Simulation summary

Compound	Symmetry	Case	Theory	Mean atomic volume [A^3/atom]
Al<sub>4</sub>Sc<sub>3</sub>YGe<sub>4</sub>	#8	-	r2SCAN-L	18.4
HfSn2	Cmcm	-0.75% biaxial strain in the (001) plane	MACE-MPA-0 (machine-learned potential)	22.4
CrTi<sub>4</sub>	#87	under biaxial strain of +3% in the (001) plane	AM05	16.0
NiFeZr<sub>4</sub>	#123	-	GGA-PBEsol	17.7